Calculated properties

formula & case & theory & remark & result \\
\hline
film of I4/m Nb$_5$Te$_4$(100) on Fm$\bar{3}$m ZrO$_2$(110) & - & r2SCAN+rVV10 & - & shortest distance across 2.21 Å; interface dipole 2.07 eV \\
Ga/Ga$_2$AsSb(110) Schottky contact & - & r2SCAN & - & interface energy 0.58 J/m² \\
film of Fm$\bar{3}$m Co$_2$FeAl(111) on C2/m Ni$_3$Sn$_4$(20$\bar{1}$) & - & r2SCAN+rVV10 & - & work of separation 3.59 J/m²; shortest distance across 2.33 Å; contact potential -0.37 eV \\
C2/m CuAl(001) on P43212 Cu2S(101) & - & r2SCAN+rVV10 with HSE06 band edges & this method failed a lab check: a barrier's change between two metals on one substrate & electron barrier 0.59 eV; hole barrier 0.73 eV \\
I4/mmm Cs2HgO2(001) on R3m RbIO3(11-20) & - & r2SCAN+rVV10 with HSE06 band edges & - & valence offset (film less substrate) 2.84 eV; conduction offset (film less substrate) 2.66 eV \\
film of I4/mmm ZrAl$_3$(001) on Fm$\bar{3}$m Ni(100) & - & r2SCAN+rVV10 & - & work of separation 4.83 J/m²; shortest distance across 2.32 Å; contact potential -0.87 eV \\
Fm-3m Co2FeSi(110) on P41212 SiO2(100) & - & r2SCAN+rVV10 & - & shortest distance across 1.76 Å \\
MnP-type PdSi(011)–Cd(0001) interface & - & r2SCAN+rVV10 & - & work of separation 1.42 J/m²; work of adhesion (at most twice the metal's surface energy) 0.92 J/m²; contact angle 0 degrees; spacing 2.02 Å \\
C2/m As2Te3(100) on P4mm BaTiO3(100) & - & r2SCAN+rVV10 with HSE06 band edges & - & valence offset (film less substrate) 2.05 eV; conduction offset (film less substrate) -0.57 eV \\
Pnma FeB(001)/R$\bar{3}$c NaNO$_3$(11$\bar{2}$0) stack & - & r2SCAN+rVV10 with HSE06 band edges & this method failed a lab check: a barrier's change between two metals on one substrate & electron barrier 2.03 eV; hole barrier 3.10 eV \\
Pm-3m YMg(100) on Ia-3d Y3Al5O12(100) & - & r2SCAN+rVV10 & - & shortest distance across 2.12 Å; interface dipole 0.47 eV \\
film of Pnma SrNbO$_3$(010) on P6$_3$/mmc MoSe$_2$(0001) & - & r2SCAN+rVV10 & this method failed a lab check: work of separation & work of separation 1.04 J/m² \\
film of Pnma PdGe(101) on I4/mmm Ba$_4$As$_2$O(110) & - & r2SCAN+rVV10 & - & shortest distance across 2.50 Å; interface dipole 2.82 eV \\
P6222 NbGe2(0001) on P42/ncm AuBr(001) & - & r2SCAN+rVV10 & - & shortest distance across 2.67 Å; interface dipole -0.66 eV \\
film of Fm$\bar{3}$m Ag(111) on I4/mmm Ca$_2$ZnN$_2$(001) & - & r2SCAN+rVV10 & - & shortest distance across 2.54 Å; interface dipole 2.31 eV \\
Ti5Si3 on 6H-SiC(0001) & - & r2SCAN & - & interface energy 2.26 J/m² \\
crystalline W3YN4 on amorphous HfO2 with 7 O/nm² between them & - & r2SCAN & a learned potential made the glass; this method failed its lab check & effective work function 4.717 eV \\
P63/mmc Ti2AlC(0001) on Fd-3m Pd13Te3(111) & - & r2SCAN+rVV10 & - & work of separation 4.65 J/m²; shortest distance across 2.61 Å; contact potential 0.11 eV \\
P_Si substitutional defect at the Si(111)/C49-TiSi$_2$(131) interface & 1.3×10¹⁴ per cm² & r2SCAN & an idealized interface; this method failed its lab check & energy relative to the main interface site (in place of Si, in the interior of Si) 1.23 eV; energy relative to the main interface site (in place of Si, in the sixth atomic layer of Si) 1.01 eV; energy relative to the main interface site (in place of Si, in the third atomic layer of Si) 0.60 eV; energy relative to the main interface site (in place of Si, in the first atomic layer of Si) 0.00 eV; energy relative to the main interface site (in place of Si, in the first atomic layer of C49-TiSi2) 0.30 eV; energy relative to the main interface site (in place of Si, in the interior of C49-TiSi2) 0.93 eV \\
R3m InSe(0001) grown on I$\bar{4}$2d CuInSe$_2$(101) & - & r2SCAN+rVV10 with HSE06 band edges & - & valence offset (film less substrate) -0.03 eV; conduction offset (film less substrate) 0.35 eV \\
film of Pm$\bar{3}$m ScRh$_3$(110) on F$\bar{4}$3m ScAuSn(110) & - & r2SCAN+rVV10 & - & shortest distance across 2.53 Å; interface dipole 0.17 eV \\
PdSb$_2$/4H-SiC(000$\bar{1}$) Schottky contact & - & r2SCAN with HSE06 band edges & this method failed its lab check & electron barrier 1.60 eV; hole barrier 1.53 eV \\
Ba$_{0.5}$Sr$_{0.5}$Hf$_{0.5}$Ti$_{0.5}$O$_3$/AgNbO$_3$ interface, coherently strained to (001)-oriented Ba$_{0.5}$Sr$_{0.5}$Hf$_{0.5}$Ti$_{0.5}$O$_3$ & - & a dielectric-dependent hybrid with spin–orbit coupling & this method failed a lab check: barrier for electrons & electron barrier from the first layer into the second -1.239 eV \\
P-31m CaSb2O6(10-12) on Ia-3 Lu2O3(100) & - & r2SCAN+rVV10 & - & work of separation 2.20 J/m²; shortest distance across 1.97 Å; interface dipole 1.99 eV \\
rock salt-type KBr(001)–Ni(111) interface & - & r2SCAN+rVV10 & this method failed a lab check: a work of adhesion's change between two substrates & work of separation 0.49 J/m²; work of adhesion (at most twice the metal's surface energy) 0.49 J/m²; contact angle 143 degrees \\
film of Fm$\bar{3}$m TaC(100) on Fm$\bar{3}$m YH$_2$(111) & - & r2SCAN+rVV10 & - & work of separation 2.07 J/m²; shortest distance across 2.02 Å; contact potential 0.74 eV \\
NiAl/β-Ga$_2$O$_3$(100) Schottky contact & - & r2SCAN with HSE06 band edges & this method failed its lab check & electron barrier 0.54 eV; hole barrier 3.64 eV \\
I$\bar{4}$2d CdSnAs$_2$(100) grown on I$\bar{4}$2d AgGaSe$_2$(101) & - & r2SCAN+rVV10 with HSE06 band edges & - & valence offset (film less substrate) 0.21 eV; conduction offset (film less substrate) -0.99 eV \\
film of I4$_1$/amd YSi$_2$(001) on Pm$\bar{3}$m ZrRh$_3$(100) & - & r2SCAN+rVV10 & - & work of separation 6.15 J/m²; shortest distance across 2.29 Å; contact potential -0.33 eV \\
SrGe$_{0.5}$Hf$_{0.5}$O$_3$/BaTiO$_3$ interface, coherently strained to (001)-oriented SrTiO$_3$ & - & a dielectric-dependent hybrid with spin–orbit coupling & - & hole barrier from the first layer into the second -0.693 eV; computed first layer's gap 7.176 eV; computed second layer's gap 3.203 eV \\
CaSi/Si(110) Schottky contact, with Zr segregated at the interface & - & r2SCAN & - & interface energy 0.33 J/m² \\
film of P4$_2$/mnm RuO$_2$(110) on Pnma Na$_2$S$_5$(110) & - & r2SCAN+rVV10 & - & shortest distance across 2.20 Å; interface dipole 1.27 eV \\